First-principles data

4H-SiC, complex of interstitial H and Al incorporated on the Si sublattice (H_i–Al_Si), 4H polytype, charge -1, spin 1/2, on the quasi-cubic site of Si, about Cs symmetry, nucleus: Si with 4 C at 1.88 to 1.89 Å, 3.98 Å from the atom with the most spin
functional: DD-PBE0 on HSE06 geometries
remark: this charge is never the stable one; the isotropic part lacks core polarization
Si-29 contact hyperfine constant: -30.7 MHz
silicon-29 dipolar hyperfine coupling constant (A∥ − A_iso)/2: -2.93 MHz

diamond cubic Si, complex of a Si interstitial and a substitutional Ge impurity (Si_i–Ge_Si), charge -1, spin 1/2, about Cs symmetry, nucleus: Si with 4 Si at 2.35 to 2.47 Å and 1 Ge at 2.53 Å, 2.53 Å from the atom with the most spin, mean of 2 alike
functional: PBEsol on HSE06 geometries
remark: probably depends on the cell's size; sensitive to the k-mesh; the isotropic part lacks core polarization
Si-29 contact hyperfine constant: 8.46 MHz
silicon-29 dipolar hyperfine coupling constant (A∥ − A_iso)/2: 0.33 MHz